DFT results

We ran DFT-PBEsol on Sc3Mn2IrSnGe2 in Amm2 (+4.5% uniaxial strain along [010]) and found that its maximum first-shell Ir–neighbour separation r_max is 2.844 Å and its average strain perpendicular to the loading direction is -1.098 %. We ran DFT-HSE06 on ordered MgS0.2Se0.2Te0.6 in R3m and found that its theoretical minimum vertical band gap is 2.518 eV. When Co2Ge in P-62m is calculated with r2SCAN-L (remark: doubtful: it includes the strain energy of another functional's geometry), the ΔHf is 0.01 eV per atom. When Zr5NbC5 in C2/m (under uniaxial strain of +0.75% in the [001] direction) is calculated with DFT-r2SCAN, the maximum first-shell C–neighbour separation r_max is 2.376 Å and the average strain perpendicular to the loading direction is -0.157 %. We ran DFT-r2SCAN on Pt2AgNiSi4 in Pm ((001)-plane biaxial strain: +1.5%) and found that its volume is 15.0 A^3/atom. We ran SevenNet-l3i5 (machine-learned potential) on PtPd3Ni4 in I4/mmm (+1.5% biaxial strain in the (001) plane) and found that its volume is 13.5 A^3/atom. When NbRuCoPt in Pmmm ((001)-plane biaxial strain: -1.5%) is calculated with SCAN, the density of states N(E) averaged over approximately EF ± 0.2 eV is 0.478 states/eV per atom and the average vF is 4.834 10⁵ m/s. We ran DFT-PBEsol on Ga3B5N6Sb2 in Pm (external pressure of 7.5 GPa) and found that its lattice parameter along the a axis is 4.971 Å, its b-axis length is 5.259 Å, its lattice constant c is 6.934 Å, its density is 5.412 g/cm^3, its mean nearest-neighbour distance is 1.614 Å and its shortest B–neighbor distance in the first coordination shell is 1.383 Å. When a sheet of CdBr2 (+2% uniaxial strain in its plane, at right angles to a shortest lattice vector) is calculated with DFT-r2SCAN, the lowest optical-branch frequency at the BZ center (negative for an imaginary mode) is 73.87 cm⁻¹. We ran TM on SmIr3B in Pm-3m and found that its theoretical band gap Eg is 0.00 eV. When CrPS3 in C2/m (in the CrPSe3 lattice) is calculated with DFT-HSE06, the theoretical band gap Eg is 0.00 eV. We ran MACE-MPA-0 (machine-learned potential) on ordered ZnGe0.5Si0.5As2 in I-42m and found that its ΔHf is -0.16 eV per atom. We ran HSEsol on Bi2CN2O2 in P-3m1 and found that its theoretical band gap Eg is 2.85 eV. We ran DFT-PBEsol on Nb3Pt5 in P4/mmm and found that its lowest optical-branch frequency at the BZ center (negative for an imaginary mode) is 49.99 cm⁻¹. When RhNi2Cu2Al5 in P4mm is calculated with DFT-r2SCAN, the density of states N(E) averaged over approximately EF ± 0.2 eV is 0.332 states/eV per atom. When TaFe6Al in P4/mmm is calculated with PBEsol+DMFT, the largest screened d-shell local moment in the paramagnetic phase is 1.484 μ_B and the maximum instantaneous local moment of a d shell is 2.153 μ_B. When Ta6W in R-3 is calculated with DFT-PBEsol, the volume is 17.4 A^3/atom. When Li2Ba7Pb2P12O40 in P-1 is calculated with RS-DDH, the theoretical minimum vertical band gap is 7.579 eV. When TlCuSnTe3 in P21/m is calculated with DFT-HSE06 (remark: doubtful), the theoretical minimum vertical band gap is 0.547 eV. We ran DFT-r2SCAN on UPd2Si2 in I4/mmm ((001)-plane biaxial strain: +1.2%) and found that its theoretical band gap Eg is 0.00 eV. When unstrained UPd2Si2 (ThCr2Si2 type, I4/mmm) is measured, the band gap is 0 eV (a metal, no gap). When Co2PtPd in P4/mmm (FM) is calculated with LDA+SOC, the density of states N(E) averaged over approximately EF ± 0.4 eV is 1.310 states/eV per atom, the largest atomic spin magnetic moment is 1.819 μ_B and the largest single-atom μ_orb (magnitude) is 0.108 μ_B. When CoAgAl2 in Fm-3m (at 2.5 GPa) is calculated with PET-OMat-S (machine-learned potential), the volume is 13.7 A^3/atom. When C4H7BrINS2 in Cc (at 3 GPa) is calculated with rVV10 (remark: without LO-TO splitting), the highest Γ-point phonon frequency is 3113 cm⁻¹. When BeMg2SeTe2 in Imm2 ((010)-plane biaxial strain: -1.2%) is calculated with DFT-PBEsol, the strong-absorption onset (α = 10 μm⁻¹) is 3.435 eV, the reflectance (589 nm) is 23.20 %, the real refractive index (589 nm) is 2.858, the absorption index k at 589 nm is 0.039, the real refractive index (193 nm) is 1.631 and the absorption index k at 193 nm is 2.417.